First-principles data

[r²SCAN] LiSH [Ama2]: electron effective mass along b = 0.46 mₑ, electron effective mass along c = 0.50 mₑ, conduction-band effective mass along a = 0.88 mₑ
[r²SCAN] La5CuTi2O7S5 [#62]: electron effective mass along b = 1.1 mₑ
[r2SCAN+U] Ba4NiSbO8 [#65]: electron effective mass along c = 3.9 mₑ, conduction-band effective mass along a = 4.3 mₑ, electron effective mass along b = 9.3 mₑ
[r²SCAN] AuVSe2 [#194]: conduction-band effective mass parallel to the ab plane = 1.4 mₑ, electron effective mass along c = 0.62 mₑ